First-principles data

Compound & Symmetry & Method & Result \\
\hline
Au$_3$Ga$_2$La$_2$ & Cmcm, orthorhombic & r²SCAN & ε$_2$ at 3 eV excluding the intraband (Drude) term 10; ε$_2$ at 5 eV excluding the intraband (Drude) term 7.3 \\
CNO$_2$Y$_4$ & I4/mmm, tetragonal & r²SCAN & ε$_2$ at 0.5 eV excluding the intraband (Drude) term 4.3; ε$_2$ at 0.75 eV excluding the intraband (Drude) term 4.0; ε$_2$ at 1 eV excluding the intraband (Drude) term 5.0; ε$_2$ at 1.25 eV excluding the intraband (Drude) term 3.8; ε$_2$ at 1.5 eV excluding the intraband (Drude) term 3.4; ε$_2$ at 2 eV excluding the intraband (Drude) term 5.2 \\
Ag$_2$Ba$_3$In$_3$ & C2/m, monoclinic & r²SCAN & ε$_2$ at 0.5 eV excluding the intraband (Drude) term 71; ε$_2$ at 0.75 eV excluding the intraband (Drude) term 47; ε$_2$ at 1 eV excluding the intraband (Drude) term 31; ε$_2$ at 1.25 eV excluding the intraband (Drude) term 25; ε$_2$ at 1.5 eV excluding the intraband (Drude) term 17; ε$_2$ at 2 eV excluding the intraband (Drude) term 11 \\
V3Co5 & Cmmm & r²SCAN & ε$_2$ at 0.5 eV excluding the intraband (Drude) term 48; ε$_2$ at 0.75 eV excluding the intraband (Drude) term 42; ε$_2$ at 1 eV excluding the intraband (Drude) term 41; ε$_2$ at 1.25 eV excluding the intraband (Drude) term 36; ε$_2$ at 1.5 eV excluding the intraband (Drude) term 40; ε$_2$ at 2 eV excluding the intraband (Drude) term 37 \\
SrScSn & P4/nmm & r²SCAN & ε$_2$ at 3 eV excluding the intraband (Drude) term 8.8; ε$_2$ at 5 eV excluding the intraband (Drude) term 5.8 \\
CsCl-type PdYb & - & r²SCAN & ε$_2$ at 3 eV excluding the intraband (Drude) term 5.9; ε$_2$ at 5 eV excluding the intraband (Drude) term 4.8 \\
AsMn$_2$V & Fm$\bar{3}$m, cubic & r²SCAN & ε$_2$ at 0.5 eV excluding the intraband (Drude) term 31; ε$_2$ at 0.75 eV excluding the intraband (Drude) term 34; ε$_2$ at 1 eV excluding the intraband (Drude) term 36; ε$_2$ at 1.25 eV excluding the intraband (Drude) term 36; ε$_2$ at 1.5 eV excluding the intraband (Drude) term 31; ε$_2$ at 2 eV excluding the intraband (Drude) term 30 \\
AuPt$_2$Sc$_3$ & P4/mmm, tetragonal & r²SCAN & ε$_2$ at 0.5 eV excluding the intraband (Drude) term 42; ε$_2$ at 0.75 eV excluding the intraband (Drude) term 23; ε$_2$ at 1 eV excluding the intraband (Drude) term 13; ε$_2$ at 1.25 eV excluding the intraband (Drude) term 8.7; ε$_2$ at 1.5 eV excluding the intraband (Drude) term 6.3; ε$_2$ at 2 eV excluding the intraband (Drude) term 5.2 \\